Calculations on Al₄PtCoRh₂ in R3̄m with hybrid DFT (HSE06) yield a mean density of states in a window of roughly ±0.2 eV centred on EF of 0.144 states/eV per atom, a spin polarisation near the Fermi level of 25.49 % and a largest atomic spin magnetic moment of 1.670 Bohr magnetons.
Calculations on Ag₃Ti in Fm3̄m with hybrid DFT (HSE06) yield a mean density of states in a window of roughly ±0.2 eV centred on EF of 0.761 states/eV per atom and an average vF of 4.556 10⁵ m/s.
With r2SCAN+rVV10, we obtain for Au₄BSi in C2/m a mean density of states in a window of roughly ±0.2 eV centred on EF of 0.263 states/eV per atom.
Calculations on CuPt₃Ge₆ in R3̄m (uniaxially strained by +3% along [0001], zero transverse strain) with TPSS yield a mean density of states in a window of roughly ±0.2 eV centred on EF of 0.362 states/eV per atom.
Calculations on RhPt5Cu4 in P4/mmm with DFT (r2SCAN) yield a mean density of states in a window of roughly ±0.2 eV centred on EF of 1.063 states/eV per atom.
Calculations on manganese tetraboride (MnB₄) in Immm (+1% (001) biaxial strain) with DFT (r2SCAN) yield a mean density of states in a window of roughly ±0.2 eV centred on EF of 0.099 states/eV per atom, a spin polarisation near the Fermi level of -22.37 % and a largest atomic spin magnetic moment of 0.720 Bohr magnetons.
Calculations on Mo₂VTi₂ in R3̄m with DFT (r2SCAN) yield a mean density of states in a window of roughly ±0.2 eV centred on EF of 1.234 states/eV per atom.
With DFT-PBEsol, we obtain for MgGaZn₂ in Pmma (+1% uniaxial deformation along [001]) a mean density of states in a window of roughly ±0.2 eV centred on EF of 0.313 states/eV per atom, a strain energy of 0.448 meV atom⁻¹ and a uniaxial stress (tension positive) of 0.950 GPa.
Calculations on CoRh₅ in P3̄m1 with BEEF-vdW yield a mean density of states in a window of roughly ±0.2 eV centred on EF of 1.296 states/eV per atom, a spin polarisation near the Fermi level of -8.20 % and a largest atomic spin magnetic moment of 1.735 Bohr magnetons.
Calculations on HfSnS2Te2 in P-3m1 (+1% biaxial strain in the (0001) plane) with rev-vdW-DF2 yield a mean density of states in a window of roughly ±0.2 eV centred on EF of 0.203 states/eV per atom and an avg. in-plane stress (+ = tension) of 1.080 GPa.
With DFT-PBEsol, we obtain for Rb2CdPbTe4 in I-42m (on the lattice of Rb2CdGeTe4) a mean density of states in a window of roughly ±0.2 eV centred on EF of 0.126 states/eV per atom, a C11 of 35.47 GPa, a C12 of 14.23 GPa, a C13 of 11.80 GPa, a C33 of 39.62 GPa and a VRH Poisson's ratio of 0.347.
Calculations on ZnRu₂Nb in Fm3̄m with DFT (LDA) yield a mean density of states in a window of roughly ±0.2 eV centred on EF of 0.849 states/eV per atom and an average vF of 3.617 10⁵ m/s.
With DFT (LDA), we obtain for CuNpPO in P4/nmm a mean density of states in a window of roughly ±0.2 eV centred on EF of 1.316 states/eV per atom, a spin polarisation near the Fermi level of 95.31 % and a largest atomic spin magnetic moment of 2.617 Bohr magnetons.
With DFT (r2SCAN), we obtain for SnMn₇ in Fm3̄m a mean density of states in a window of roughly ±0.2 eV centred on EF of 0.946 states/eV per atom, a spin polarisation near the Fermi level of -67.61 % and a largest atomic spin magnetic moment of 3.876 Bohr magnetons.
Calculations on half-Heusler CuMgSb (+1.5% (001) biaxial strain) with DFT (r2SCAN) yield a mean density of states in a window of roughly ±0.2 eV centred on EF of 0.108 states/eV per atom, a strain energy of 3.048 meV atom⁻¹ and an avg. in-plane stress (+ = tension) of 1.715 GPa.
Calculations on Ir₂PuSi₂ in P4/nmm (uniaxially strained by +2.25% along [110], zero transverse strain) with DFT-PBEsol (remark: not the ground state) yield a mean density of states in a window of roughly ±0.2 eV centred on EF of 2.153 states/eV per atom, a spin polarisation near the Fermi level of 76.61 %, a largest atomic spin magnetic moment of 4.794 Bohr magnetons, a strain energy of 7.059 meV atom⁻¹ and a uniaxial stress (tension positive) of 5.770 GPa.
With hybrid DFT (HSE06), we obtain for ZrPdAuIn in F-43m (-2% biaxial strain in the (111) plane) a mean density of states in a window of roughly ±0.2 eV centred on EF of 0.316 states/eV per atom and an average vF of 7.750 10⁵ m/s.
Calculations on GeSi₇ in R3̄m with vdW-DF3-opt2 yield a mean density of states in a window of roughly ±0.2 eV centred on EF of 0.455 states/eV per atom.
With DFT-PBEsol, we obtain for Ti3Cu4SiGe in P-6 (on the lattice of Hf3Cu4SiGe) a mean density of states in a window of roughly ±0.2 eV centred on EF of 0.528 states/eV per atom.
Calculations on Al₄Co₃Pt in P4/mmm (+0.75% uniaxial deformation along [110]) with DFT (r2SCAN) yield a mean density of states in a window of roughly ±0.2 eV centred on EF of 0.304 states/eV per atom, a strain energy of 0.586 meV atom⁻¹ and a uniaxial stress (tension positive) of 2.087 GPa.
Calculations on BiIn₂Ni₅ in I4/mmm with TASK yield a mean density of states in a window of roughly ±0.2 eV centred on EF of 0.631 states/eV per atom.
With r2SCAN+SOC, we obtain for Pd₄Ca₂As₃Sb in P4̄m2 a mean density of states in a window of roughly ±0.2 eV centred on EF of 0.469 states/eV per atom.
With DFT (r2SCAN), we obtain for Zn₂Ir₂La in I4/mmm (applied [100]–[001] shear of +5.4%) a mean density of states in a window of roughly ±0.2 eV centred on EF of 0.422 states/eV per atom, a strain energy of 3.691 meV atom⁻¹ and a σ_shear of 1.172 GPa.
With DFT-PBEsol, we obtain for Cr2PdTe6 in P-31m (at 4 GPa) a mean density of states in a window of roughly ±0.2 eV centred on EF of 0.418 states/eV per atom, a spin polarisation near the Fermi level of 37.40 %, a largest atomic spin magnetic moment of 2.557 Bohr magnetons, a MCA energy (positive for easy-axis anisotropy) of -0.131 meV atom⁻¹, a K_MCA (> 0 for an easy axis) of -0.925 MJ/m³ and an orbital magnetic moment μL of the most magnetic species of 0.017 Bohr magnetons.